We ran r2SCAN on HSE06 geometries on the (Mn_Ga + Ge_Ga) complex in wurtzite GaN [P6_3mc, #186] (charge 0, spin 5/2, about C1 symmetry, nucleus: Ga with 4 N at 1.89 to 2.01 Å, 3.18 Å from the atom with the most spin) and found that its ⁶⁹Ga quadrupole coupling constant is 18.6 MHz and its spin density integrated over the atom's Voronoi cell is 0.012 electrons.